{"compound": "Ce3ONSe2", "space_group": "C2/m", "method": "DFT (r2SCAN)", "μ_0M_s [T]": 0.22}
{"compound": "CaTi2O(PO4)2", "space_group": "Pnma", "method": "r2SCAN+U", "μ_0M_s [T]": 0.13}
{"compound": "Cs3LiU2Te6", "space_group": "C2/m", "method": "r2SCAN+rVV10", "μ_0M_s [T]": 0.099, "spin polarization at the Fermi level [%]": 100}
{"compound": "HfZr2Fe2Pd2As4", "space_group": "Pm", "method": "DFT (r2SCAN)", "μ_0M_s [T]": 0.25, "spin polarization at the Fermi level [%]": -46}
{"compound": "beta′-NbRu", "method": "DFT (r2SCAN)", "μ_0M_s [T]": 0.15, "spin polarization at the Fermi level [%]": 34}
{"compound": "Fr2PaF6", "space_group": "P-3m1", "method": "DFT (r2SCAN)", "μ_0M_s [T]": 0.058}
{"compound": "VFe4Pt", "space_group": "F-43m", "method": "DFT (r2SCAN)", "μ_0M_s [T]": 1.24, "spin polarization at the Fermi level [%]": -52}
{"compound": "YScFe4", "space_group": "F-43m", "method": "DFT (r2SCAN)", "μ_0M_s [T]": 0.89, "spin polarization at the Fermi level [%]": -63}
{"compound": "Gd10Si8O3", "space_group": "P6/mmm", "method": "DFT (r2SCAN)", "μ_0M_s [T]": 1.61, "spin polarization at the Fermi level [%]": 36}
{"compound": "Cs3PuF7", "space_group": "Cm", "method": "r2SCAN+U", "μ_0M_s [T]": 0.18}
{"compound": "BiNiV2O8", "space_group": "P-3m1", "method": "r2SCAN+U", "μ_0M_s [T]": 0.21}
{"compound": "Mg3Mn2Si4O14", "space_group": "C2/c", "method": "r2SCAN+U", "μ_0M_s [T]": 0.36}